Calculated properties

Formula, Case, Functional, Remark, E_el(septet) − E_el(quintet) [eV]
gaseous WBr⁻, "quintet, anion of: tungsten monobromide", ωB97M-V//ωB97X-D3(BJ), a ground state's spin is unsure, 0.37
gaseous W(PH3), name: (phosphine)tungsten, B2GP-PLYP-D3(BJ)//ωB97X-D3(BJ), a ground state's spin is unsure; the neutral has a lower form, 0.11
gaseous MnF2⁻, "quintet, anion of: manganese difluoride", PBE0-D3(BJ)//ωB97X-D3(BJ), -, 0.31
gaseous Mo(OEt)⁻, "quintet, anion of: ethoxomolybdenum", B2GP-PLYP-D3(BJ)//ωB97X-D3(BJ), -, 0.25